Calculated properties

Compound & Space group & Theory & CIELAB lightness L* & CIELAB a* (+ red, − green) & CIELAB b* & C* \\
\hline
CaRhAsF & #129 & r2SCAN & 66 & -7 & -2 & 8 \\
Zr2NiPtCu2In2 & #115 & r2SCAN & 72 & 3 & 0.00 & 3 \\
Sr2Ca3Mg4 & #164 & r2SCAN & 83 & 0.00 & 5 & 5 \\
Ca2Pd3ZnSi4 & #115 & r2SCAN & 81 & 0.00 & 13 & 13 \\